CoIr6Pt (space group C2/m, monoclinic) by r2SCAN → electrons per atom (filled shells, Co 3d) 7.6, band centre from the Fermi level (filled shells, Co 3d) -2.74 eV, electrons per atom (filled shells, Ir 5d) 7.9, band centre from the Fermi level (filled shells, Ir 5d) -3.77 eV, electrons per atom (filled shells, Pt 5d) 8.8, band centre from the Fermi level (filled shells, Pt 5d) -4.48 eV
Li3Ge3P7 (space group P2_1/m, monoclinic) by r2SCAN → electrons per atom (filled shells, Ge 4s) 1.3, band centre from the valence band top (filled shells, Ge 4s) -9.84 eV, electrons per atom (filled shells, Ge 4p) 2.4, electrons per atom (filled shells, P 3p) 3.7, band centre from the valence band top (filled shells, P 3p) -3.13 eV